SrCaGaSi (Amm2), neutral V_Sr, 28-atom cell by r2SCAN+SOC → density of states within about 0.4 eV of the Fermi level 0.415 states/eV per atom
Ca2GaAl (Cmcm), neutral H interstitial, 32-atom cell by AM05 → density of states within about 0.4 eV of the Fermi level 0.581 states/eV per atom
ScCu₄Al (F4̄3m) by r2SCAN+D3(BJ)-ATM → density of states within about 0.4 eV of the Fermi level 0.247 states/eV per atom
CoNi₃Al₄ (P4/mmm) by mBEEF → density of states within about 0.4 eV of the Fermi level 0.368 states/eV per atom, spin polarisation near the Fermi level -2.03 %, largest spin moment on one atom 1.051 μB
ScAgZn₂ (Fm3̄m), neutral V_Ag, 32-atom cell by r2SCAN-L → density of states within about 0.4 eV of the Fermi level 0.455 states/eV per atom
ordered Hf₀.₇₅Ti₀.₂₅C (Pmmm), neutral V_Hf (site 2 of 2), 32-atom cell by DFT (PBEsol) → density of states within about 0.4 eV of the Fermi level 0.246 states/eV per atom
LiSiGeAs₃ (Cc) by DFT (PBEsol) → density of states within about 0.4 eV of the Fermi level 0.112 states/eV per atom, shear modulus (Hill average) 22.91 GPa, Young's modulus (Hill average) 59.63 GPa, highest zone-centre vibration of the computed cell 427.9 cm⁻¹, energy of mixing from LiGe2As3 and LiSi2As3 in the Imm2 structure -1.741 meV/atom, Poisson's ratio (Hill average) 0.301
Ni₄Cu₃Al (Pmm2) by hybrid DFT (HSE06) → density of states within about 0.4 eV of the Fermi level 0.466 states/eV per atom
ZrAuGe₂ (P4/mmm) by DFT (r2SCAN) → density of states within about 0.4 eV of the Fermi level 0.408 states/eV per atom
MoPd₅ (Cmmm) by DFT (LDA) → density of states within about 0.4 eV of the Fermi level 0.967 states/eV per atom
Hf₂Zr₆ON (Fm3̄m) by vdW-DF3-opt1 → density of states within about 0.4 eV of the Fermi level 0.817 states/eV per atom, energy of mixing from HfZr3O and HfZr3N in the Pm-3m structure -10.67 meV/atom
Nb₆PtAl (Pm3̄), neutral V_Nb, 32-atom cell by DFT (PBEsol) → density of states within about 0.4 eV of the Fermi level 1.042 states/eV per atom
Nb₄Mo₃Ru₇ (P2/m), W_Mo (8-fold site), 1 in 6 by hybrid DFT (HSE06) → density of states within about 0.4 eV of the Fermi level 0.394 states/eV per atom
Ca5MgGa2 (Fmmm), neutral Mg vacancy, 32-atom cell by HSE12 → density of states within about 0.4 eV of the Fermi level 0.617 states/eV per atom
Ti₄N (Cmmm), neutral Nᵢ, 30-atom cell by r2SCAN+rVV10 → density of states within about 0.4 eV of the Fermi level 0.719 states/eV per atom
Ca₂TiPt₃Si₄ (P4̄m2), neutral V_Si (site 2 of 3), 40-atom cell by DFT (LDA) → density of states within about 0.4 eV of the Fermi level 0.521 states/eV per atom